Within HSE06 hybrid DFT, monoclinic AuAgK₂Te₂ in C2/m is found to have a mean electron effective mass of 0.41 m_e.